Calculations on the indium–zinc complex (In_Ga–Zn_Ga) in wurtzite gallium(III) nitride (charge 0, spin 1/2, about Cs symmetry, nucleus: Ga with 4 N at 1.94 to 1.96 Å, 1.94 Å from the atom with the most spin) with r2SCAN on HSE06 geometries (remark: the isotropic part lacks core polarization; in a test radical the isotropic part was over 25% off the all-electron value) yield a Fermi contact term for ⁶⁹Ga of -55.3 MHz and a ⁶⁹Ga anisotropic hyperfine parameter b (A∥ = a + 2b) of -1.14 MHz.